Calculated properties

crystal	symmetry	system	theory	remark	result	experimental value
Pt₅AgCu₃Al₃	P2/m	-	EAM (force field)	doubtful: it relaxed to a cell whose proportions differ from the given one's by over 8%	lowest optical phonon at the zone centre (negative if imaginary) 58.25 cm⁻¹	-
PtFeCo₃Ni₃	P4mm	(001)-plane biaxial strain: -1.5%, cell clamped out of plane	PBE	-	density of states within about 0.2 eV of the Fermi level 1.125 states/eV per atom; spin polarisation near the Fermi level -63.37 %; largest spin moment on one atom 2.690 μB; mean in-plane stress, positive in tension -7.327 GPa	-
LaYSc₂O₆	I4̄2m	-	PBEsol	-	lattice constant a 5.588 Å; lattice constant c 8.012 Å; density 5.492 g/cm³; mean distance to the nearest neighbour 2.115 Å; shortest distance from O to its first shell of neighbours 2.003 Å; longest distance from O to its first shell of neighbours 2.079 Å	-
TaVGe2	R-3m	-	PBE	not the ground state	magnetic moment 0.24 μB/atom	-
AgCuMnF₆	P4₂nm	-	r²SCAN	-	magnetic moment 0.33 μB/atom	-
Ga₆AlSb₂As₅	Cm	-	GFN1-xTB (tight binding)	-	lowest optical phonon at the zone centre (negative if imaginary) 27.10 cm⁻¹	-
LiSn₂Si₄	Amm2	-	LDA	-	volume 20.1 Å³/atom	-
aluminum tantalate	Cmmm	-	MACE-MPA-0 (machine-learned potential)	without LO-TO splitting	highest zone-center phonon 800 cm-1	-
Hf₂SnGeO₈	Cm	-	r²SCAN	-	mean distance from the Sn site to its 6 nearest neighbours 2.084 Å	-
WTiRu₂O₈	P2/m	+1.5% axial strain in the [001] direction	PBE	-	theoretical band gap 0.00 eV	-
LaCoAsO	P4/nmm	P = 4 GPa	r²SCAN	-	density of states within about 0.2 eV of the Fermi level 0.261 states/eV per atom; spin polarisation near the Fermi level 34.27 %; largest spin moment on one atom 0.620 μB	-
Sn₂AsBr	Amm2	+1.5% axial strain in the [100] direction	rev-vdW-DF2	-	energy relative to the unstrained cell 0.633 meV/atom; uniaxial stress, positive in tension 0.594 GPa	-
Pt₂Se₃Te	P3̄m1	-2% biaxial strain parallel to (0001)	LDA	-	density of states within about 0.4 eV of the Fermi level 0.316 states/eV per atom	-
vanadium monoselenide	Cmcm	-	PBE+D3(BJ)-ATM	-	theoretical band gap 0.39 eV	-
LuCoNiO₄	R3m	-	AM05	-	theoretical band gap 0.00 eV	-
NaHP₂O₆	R32	-	MACE-MPA-0 (machine-learned potential)	-	lowest optical phonon at the zone centre (negative if imaginary) -1101 cm⁻¹	-
TaW₂	Fmmm	-0.75% axial strain in the [010] direction	EAM (force field)	-	energy relative to the unstrained cell 0.959 meV/atom; uniaxial stress, positive in tension -2.483 GPa	-
GaAlAsSb	P3m1	-	PBEsol+D3(BJ)	-	theoretical smallest direct gap 0.369 eV	-
CoPtNi₆	P4/mmm	-	EAM (force field)	-	elastic constant C44 112.3 GPa; Poisson's ratio (Hill average) 0.330; longitudinal speed of sound in a polycrystal 5.111 km/s; transverse speed of sound in a polycrystal 2.577 km/s; elastic Debye temperature 384.9 K	-
bismuth niobate	Cmmm	-	PBEsol	-	theoretical band gap 1.36 eV	BiNbO4 (phase not stated): band gap = 2.6 eV
Ba₃ZrTi₂O₉	Amm2	-	rigid-ion Morse (force field)	doubtful	volume 13.5 Å³/atom	-
Ge4SSeTe2	-	sheet, +3% biaxial strain in its plane	rev-vdW-DF2	-	electron affinity 4.03 eV	-
Sc₂GaY₃N₆	Cm	-	optB88-vdW	-	formation energy -1.72 eV/atom	-
PtCo₂Si₆	Immm	-	PBE	-	density of states within about 0.2 eV of the Fermi level 0.296 states/eV per atom	-
KRbFBr	Pmmm	-	PBEsol	-	longest distance from K to its first shell of neighbours 3.796 Å	-
Zr₄CoNi₃Si₄	Pm	-	PBE	-	mean distance from the Zr site to its 11 nearest neighbours 2.857 Å	-
In₂Al₃Bi₅	Cm	with the lattice vectors of In₂Al₃Sb₅	PBE	-	mean distance to the nearest neighbour 2.725 Å; mean distance from the Bi site to its 4 nearest neighbours 2.761 Å	-
KLaSn₂O₆	P4/mmm	+2% axial strain in the [001] direction	PBE+D3	-	electron effective mass 0.19 m_e	-
LaYAl₂O₆	P4/mmm	-	BLYP	doubtful	hole mass (harmonic mean over directions) 0.892 m_e	-
AuMn2NiO4	Pmmm	-	LDA	-	density of states within about 0.2 eV of the Fermi level 0.506 states/eV per atom; spin polarisation near the Fermi level 18.84 %; largest spin moment on one atom 3.990 μB	-
InGaNSb	P3m1	-3% biaxial strain in the (0001) plane, other dimensions held	LAK	doubtful	mean Fermi velocity 4.935 10⁵ m/s	-
GaAlN₂	P3m1	-2% biaxial strain parallel to (0001)	HSE06@PBE	-	theoretical band gap 4.30 eV	-